monoclinic ZrO2 (P21/c), F on O's site next to La on Zr's site, charge +1, spin 1/2, on the O site with 3 Zr at a mean 2.09 Å, about C1 symmetry, nucleus: Zr with 7 O at 2.02 to 2.37 Å, 2.12 Å from the atom with the most spin
functional: HSE06
remark: a lower, rearranged state exists; the isotropic part lacks core polarization
Zr-91 spin-dipolar hyperfine constant A_dip (A∥ = A_iso + 2A_dip): -1.20 MHz